Calculations on YClF2 (space group Cmcm) with r²SCAN yield an ion-clamped dielectric constant (r²SCAN) of 3.01.